Calculated properties

Pd₅HgAs (P4/mmm), neutral B interstitial (Bᵢ), cell size N_atoms = 28 by TM → density of electronic states g(E) within roughly 0.4 eV on either side of the Fermi level 0.285 states/eV per atom
Pt₅PdTe₁₂ (C2/m) by LDA → density of electronic states g(E) within roughly 0.4 eV on either side of the Fermi level 0.381 states/eV per atom
Pt₆S₇O (R32) by r2SCAN → density of electronic states g(E) within roughly 0.4 eV on either side of the Fermi level 0.948 states/eV per atom
Ta3Sn (Pm-3n), Ag substituting for Ta, 1 in 24 by HISS → density of electronic states g(E) within roughly 0.4 eV on either side of the Fermi level 0.557 states/eV per atom
Sr₂MgPd₄Si₃ (P4̄m2), neutral Mg antisite on the Si site (Mg_Si) (5-fold site), cell size N_atoms = 40 by r2SCAN+SOC → density of electronic states g(E) within roughly 0.4 eV on either side of the Fermi level 0.466 states/eV per atom
NbIr (Pmma), Ru atom occupying a Nb lattice site (Ru_Nb) (site 2 of 2), 1 out of 12 by r2SCAN+rVV10 → density of electronic states g(E) within roughly 0.4 eV on either side of the Fermi level 0.737 states/eV per atom
body-centered cubic Mo by HSE12s → density of electronic states g(E) within roughly 0.4 eV on either side of the Fermi level 0.481 states/eV per atom
ordered Hf₀.₂₅Zr₀.₇₅P (Pm3̄m), neutral missing Zr atom (V_Zr), cell size N_atoms = 32 by TASK → density of electronic states g(E) within roughly 0.4 eV on either side of the Fermi level 0.397 states/eV per atom